{"compound": "monoclinic HfO2", "space_group": "P2_1/c, no. 14", "system": "Sn-Sn pair (Sn_Hf–Sn_Hf), lowest-energy configuration for each charge state", "method": "HSE06", "remark": "not checked against measurements", "lowest of the three principal elastic dipole components, charge -2, Fermi level pinned to the VBM (positive = lattice dilation) [eV]": 14.3, "P2 (principal elastic dipole components ordered P1 ≤ P2 ≤ P3, positive = expansive), q = -2, EF = E_VBM [eV]": 17.7, "maximum principal elastic dipole, charge -2, EF − E_VBM = 0 (positive for expansion) [eV]": 31.5}